Computed values

Formula & System & Theory & Remark & Result \\
\hline
ZrO$_{2}$:Gd,Ge (antipolar Pbca, Gd = 12.5% of cations, Ge = 6.25% of cations, compensating V_O = 3.12% of O sites) & fully relaxed, single Zr$_{26}$Gd$_{4}$Ge$_{2}$O$_{62}$ SQS & r2SCAN+rVV10 & - & effective number of nearest neighbors of O 3.1; average bond distance of O to its bonded neighbors 2.119 Å \\
polar orthorhombic (Pca21) ZrO$_{2}$ with La on 6.25% of the cation sites and Ta on 6.25% of the cation sites & (001) layer biaxially strained by 0%, one Zr$_{28}$La$_{2}$Ta$_{2}$O$_{64}$ quasirandom cell, no configurational averaging & r2SCAN+rVV10 & - & effective number of nearest neighbors of O 3.3; average bond distance of O to its bonded neighbors 2.144 Å \\
Ti-doped t-Hf$_{0.5}$Zr$_{0.5}$O$_{2}$ (P42/nmc, 6.25% Ti on cation sites) & Hf$_{15}$Zr$_{15}$Ti$_{2}$O$_{64}$ SQS supercell, one configuration, matched to the polar phase's (001) plane at 0% biaxial strain, own lowest-energy orientation & r2SCAN+rVV10 & - & effective number of nearest neighbors of O 3.1; average bond distance of O to its bonded neighbors 2.113 Å \\
polar orthorhombic (Pca21) HfO$_{2}$ with Ca on 6.25% of the cation sites and Mo on 6.25% of the cation sites & fully relaxed, single Hf$_{28}$Ca$_{2}$Mo$_{2}$O$_{64}$ SQS & r2SCAN+rVV10 & - & effective number of nearest neighbors of O 3.3; average bond distance of O to its bonded neighbors 2.113 Å \\
Ti-doped monoclinic Hf$_{0.5}$Zr$_{0.5}$O$_{2}$ (P21/c) with 9.38% of cation sites substituted & fully relaxed, single Zr$_{15}$Hf$_{14}$Ti$_{3}$O$_{64}$ SQS & r2SCAN+rVV10 & - & effective number of nearest neighbors of O 3.4; average bond distance of O to its bonded neighbors 2.119 Å \\
P21/c-phase ZrO$_{2}$ with 6.25% of cation sites Ga, 6.25% of cation sites Sc and 3.12% of O sites vacant to compensate charge & fully relaxed, single Zr$_{28}$Ga$_{2}$Sc$_{2}$O$_{62}$ SQS & r2SCAN+rVV10 & - & effective number of nearest neighbors of O 3.4; average bond distance of O to its bonded neighbors 2.123 Å \\
m-phase ZrO$_{2}$ (P21/c) containing calcium at 6.25% and tungsten at 6.25% of all cations & fully relaxed, single Zr$_{28}$Ca$_{2}$W$_{2}$O$_{64}$ SQS & r2SCAN+rVV10 & - & effective number of nearest neighbors of O 3.3; average bond distance of O to its bonded neighbors 2.128 Å \\
wurtzite GaN with Mg on 8.33% of the cation sites and O on 8.33% of the anion sites & stress-free, one quasi-random Ga44Mg4N44O4 cell & r2SCAN+rVV10 & - & effective number of nearest neighbors of O 4.0; average bond distance of O to its bonded neighbors 1.998 Å \\
Pca2₁ Hf$_{0.5}$Zr$_{0.5}$O$_{2}$ with 6.25% Y on cation sites, compensated by vacancies on 1.56% of O sites & (001) layer biaxially strained by +3%, one Hf$_{15}$Zr$_{15}$Y$_{2}$O$_{63}$ quasirandom cell, no configurational averaging & r2SCAN+rVV10 & - & effective number of nearest neighbors of O 3.2; average bond distance of O to its bonded neighbors 2.153 Å \\
P21/c-phase HfO$_{2}$ with 12.5% of cation sites La, 6.25% of cation sites Ce and 3.12% of O sites vacant to compensate charge & fully relaxed, single Hf$_{26}$La$_{4}$Ce$_{2}$O$_{62}$ SQS & r2SCAN+rVV10 & - & effective number of nearest neighbors of O 3.2; average bond distance of O to its bonded neighbors 2.146 Å \\
Al,Ge-codoped t-ZrO$_{2}$ (P42/nmc) with 6.25% Al and 3.12% Ge on the cation sublattice and 1.56% of O sites vacant for charge compensation & fully relaxed, single Zr$_{29}$Al$_{2}$GeO$_{63}$ SQS & r2SCAN+rVV10 & - & effective number of nearest neighbors of O 3.1; average bond distance of O to its bonded neighbors 2.095 Å \\
polar orthorhombic (Pca21) Hf0.5Zr0.5O2 with Ga on 6.25% of the cation sites and compensating vacancies on 1.56% of the O sites & clamped to the polar phase's (111) plane at +3% biaxial strain, in its own lowest orientation, one quasi-random Hf15Zr15Ga2O63 cell & r2SCAN+rVV10 & the best-oriented polar phase is strongly distorted & effective number of nearest neighbors of O 3.2; average bond distance of O to its bonded neighbors 2.128 Å \\
tetragonal P42/nmc ZrO$_{2}$ with Ga and Ta substituting 12.5% and 12.5% of the cations, respectively & fully relaxed, single Zr$_{24}$Ga$_{4}$Ta$_{4}$O$_{64}$ SQS & r2SCAN+rVV10 & - & effective number of nearest neighbors of O 2.9; average bond distance of O to its bonded neighbors 2.084 Å \\
tetragonal (P42/nmc) Hf0.5Zr0.5O2 with Ge on 25% of the cation sites & stress-free, one quasi-random Hf12Zr12Ge8O64 cell & r2SCAN+rVV10 & the tetragonal cell is distorted, and is tetragonal only on average & effective number of nearest neighbors of O 2.6; average bond distance of O to its bonded neighbors 2.016 Å \\
wurtzite Zn0.67Mg0.33O with Be on 16.7% of the cation sites & stress-free, one quasi-random Zn24Mg16Be8O48 cell & r2SCAN+rVV10 & - & effective number of nearest neighbors of O 3.6; average bond distance of O to its bonded neighbors 1.886 Å \\
Hf$_{0.5}$Zr$_{0.5}$O$_{2}$:(La,F) in the polar Pca2₁ phase, 12.5% cation-site La and 6.25% anion-site F & fully relaxed, single Hf$_{14}$Zr$_{14}$La$_{4}$O$_{60}$F$_{4}$ SQS & r2SCAN+rVV10 & - & effective number of nearest neighbors of O 3.3; average bond distance of O to its bonded neighbors 2.149 Å; effective number of nearest neighbors of F 2.6; average bond distance of F to its bonded neighbors 2.218 Å \\
Hf$_{0.5}$Zr$_{0.5}$O$_{2}$:Ce (Pca2₁, Ce on 6.25% of cation sites) & Hf$_{15}$Zr$_{15}$Ce$_{2}$O$_{64}$ SQS supercell, one configuration, matched to the polar phase's (111) plane at +2% biaxial strain, own lowest-energy orientation & r2SCAN+rVV10 & - & effective number of nearest neighbors of O 3.3; average bond distance of O to its bonded neighbors 2.156 Å \\
Pca2₁ Hf$_{0.5}$Zr$_{0.5}$O$_{2}$ with 18.8% Y on cation sites, compensated by vacancies on 4.69% of O sites & fully relaxed, single Hf$_{13}$Zr$_{13}$Y$_{6}$O$_{61}$ SQS & r2SCAN+rVV10 & the polar phase is strongly distorted; a more distorted form of the stress-free polar phase is lower & effective number of nearest neighbors of O 3.4; average bond distance of O to its bonded neighbors 2.151 Å \\
Y,Ge-codoped t-ZrO$_{2}$ (P42/nmc) with 6.25% Y and 3.12% Ge on the cation sublattice and 1.56% of O sites vacant for charge compensation & fully relaxed, single Zr$_{29}$Y$_{2}$GeO$_{63}$ SQS & r2SCAN+rVV10 & - & effective number of nearest neighbors of O 3.3; average bond distance of O to its bonded neighbors 2.140 Å \\
monoclinic (P21/c) Hf0.5Zr0.5O2 with Ca on 6.25% of the cation sites and compensating vacancies on 3.12% of the O sites & clamped to the polar phase's (111) plane at +2% biaxial strain, in its own lowest orientation, one quasi-random Hf15Zr15Ca2O62 cell & r2SCAN+rVV10 & - & effective number of nearest neighbors of O 3.3; average bond distance of O to its bonded neighbors 2.129 Å \\
Hf$_{0.5}$Zr$_{0.5}$O$_{2}$ in the tetragonal P42/nmc structure with Sm replacing 12.5% of the cations, charge-balanced by vacancies on 3.12% of the O sites & fully relaxed, single Hf$_{14}$Zr$_{14}$Sm$_{4}$O$_{62}$ SQS & r2SCAN+rVV10 & the tetragonal cell is distorted, and is tetragonal only on average; nearer to cubic than to tetragonal & effective number of nearest neighbors of O 3.5; average bond distance of O to its bonded neighbors 2.168 Å \\
t-phase (P42/nmc) Hf$_{0.5}$Zr$_{0.5}$O$_{2}$ with Mg dopants on 3.12% of cation sites and both compensating (1.56%) and uncompensated (3.12%) vacancies on the O sublattice & fully relaxed, single Zr$_{16}$Hf$_{15}$MgO$_{61}$ SQS & r2SCAN+rVV10 & the tetragonal cell is distorted, and is tetragonal only on average & effective number of nearest neighbors of O 3.4; average bond distance of O to its bonded neighbors 2.141 Å \\
polar orthorhombic (Pca21) Hf0.5Zr0.5O2 with Ge on 6.25% of the cation sites & clamped to the polar phase's (111) plane at +2% biaxial strain, in its own lowest orientation, one quasi-random Hf15Zr15Ge2O64 cell & r2SCAN+rVV10 & - & effective number of nearest neighbors of O 3.1; average bond distance of O to its bonded neighbors 2.112 Å \\
monoclinic (P21/c) HfO2 with Y on 12.5% of the cation sites, Ti on 6.25% of the cation sites and compensating vacancies on 3.12% of the O sites & stress-free, one quasi-random Hf26Y4Ti2O62 cell & r2SCAN+rVV10 & - & effective number of nearest neighbors of O 3.3; average bond distance of O to its bonded neighbors 2.118 Å \\
tetragonal (P42/nmc) Hf0.5Zr0.5O2 with Al on 6.25% of the cation sites and compensating vacancies on 1.56% of the O sites & clamped to the polar phase's (001) plane at +1% biaxial strain, in its own lowest orientation, one quasi-random Hf15Zr15Al2O63 cell & r2SCAN+rVV10 & the tetragonal cell is distorted, and is tetragonal only on average & effective number of nearest neighbors of O 3.1; average bond distance of O to its bonded neighbors 2.102 Å \\
Y,Ce-codoped t-HfO$_{2}$ (P42/nmc) with 12.5% Y and 6.25% Ce on the cation sublattice and 3.12% of O sites vacant for charge compensation & fully relaxed, single Hf$_{26}$Y$_{4}$Ce$_{2}$O$_{62}$ SQS & r2SCAN+rVV10 & the tetragonal cell is distorted, and is tetragonal only on average & effective number of nearest neighbors of O 3.4; average bond distance of O to its bonded neighbors 2.159 Å \\
Si-doped t-Hf$_{0.5}$Zr$_{0.5}$O$_{2}$ (P42/nmc, 6.25% Si on cation sites) & Hf$_{15}$Zr$_{15}$Si$_{2}$O$_{64}$ SQS supercell, one configuration, matched to the polar phase's (111) plane at -2% biaxial strain, own lowest-energy orientation & r2SCAN+rVV10 & the tetragonal cell is distorted, and is tetragonal only on average & effective number of nearest neighbors of O 3.0; average bond distance of O to its bonded neighbors 2.072 Å \\
m-phase HfO$_{2}$ (P21/c) containing yttrium at 12.5% and niobium at 12.5% of all cations & fully relaxed, single Hf$_{24}$Y$_{4}$Nb$_{4}$O$_{64}$ SQS & r2SCAN+rVV10 & - & effective number of nearest neighbors of O 3.4; average bond distance of O to its bonded neighbors 2.125 Å \\
antipolar Pbca-Hf$_{0.5}$Zr$_{0.5}$O$_{2}$ with 12.5% of the host cations replaced by iron and 3.12% of the oxygen sites left vacant to compensate & fully relaxed, single Hf$_{14}$Zr$_{14}$Fe$_{4}$O$_{62}$ SQS & r2SCAN+rVV10 & - & effective number of nearest neighbors of O 3.4; average bond distance of O to its bonded neighbors 2.120 Å \\
Pca2₁ Hf$_{0.5}$Zr$_{0.5}$O$_{2}$ with 3.12% Co on cation sites, compensated by vacancies on 1.56% of O sites & fully relaxed, single Zr$_{16}$Hf$_{15}$CoO$_{63}$ SQS & r2SCAN+rVV10 & - & effective number of nearest neighbors of O 3.4; average bond distance of O to its bonded neighbors 2.134 Å \\
Pca2₁ Hf$_{0.5}$Zr$_{0.5}$O$_{2}$ with 6.25% Gd on cation sites, compensated by vacancies on 1.56% of O sites & (001) layer biaxially strained by -1%, one Hf$_{15}$Zr$_{15}$Gd$_{2}$O$_{63}$ quasirandom cell, no configurational averaging & r2SCAN+rVV10 & - & effective number of nearest neighbors of O 3.4; average bond distance of O to its bonded neighbors 2.133 Å \\
Hf$_{0.5}$Zr$_{0.5}$O$_{2}$ in the tetragonal P42/nmc structure with Al replacing 12.5% of the cations, charge-balanced by vacancies on 3.12% of the O sites & Hf$_{14}$Zr$_{14}$Al$_{4}$O$_{62}$ SQS supercell, one configuration, matched to the polar phase's (001) plane at 0% biaxial strain, own lowest-energy orientation & r2SCAN+rVV10 & the tetragonal cell is distorted, and is tetragonal only on average & effective number of nearest neighbors of O 3.1; average bond distance of O to its bonded neighbors 2.083 Å \\